First-principles data

Mg substituting for Zn in CdZnO2 (space group R3m) (14.3% Mg) was studied in PBE, where its lattice constant a equals 3.425 Å, its lattice constant c equals 17.23 Å, its mean distance from the doped site to its 4 nearest neighbours equals 2.029 Å and its change in volume per atom equals -0.135 %.
Within PBEsol, a hexagonal Y2O3(11-20) slab (space group P-3m1) (7.3 Å thick film) is found to have an electron affinity of 1.57 eV. In the lab, Y2O3 (Ia-3) shows an electron affinity of 1.84 eV.
Within PBEsol, As substituting for Se in Cd2SeTe (space group P3m1) (1 in 9) is found to have a substitution energy of 1.72 eV.
An ultrathin sheet of tetragonal iron sulfide FeS (space group P4/nmm) (2-layer stack) was studied in PBE+D3(BJ) (remark: doubtful), where its mean distance to the nearest neighbour equals 2.170 Å, its height between the outermost atoms equals 7.413 Å and its mean spacing of the layers equals 4.942 Å.